Calculated properties

According to G0W0@HSE06, MgV5O10 (P1) has a least direct gap within one spin by G0W0 from HSE06 of 2.09 eV, a splitting of the conduction edge between the spins by G0W0 from HSE06 of 0.30 eV, a band gap by G0W0 from HSE06 of 1.93 eV and a splitting of the valence edge between the spins by G0W0 from HSE06 of 2.71 eV.
According to G0W0@HSE06, ZnMnTi2O6 (R3) has a least direct gap within one spin by G0W0 from HSE06 of 4.11 eV, a splitting of the conduction edge between the spins by G0W0 from HSE06 of 0.00 eV, a band gap by G0W0 from HSE06 of 4.11 eV and a splitting of the valence edge between the spins by G0W0 from HSE06 of 0.00 eV.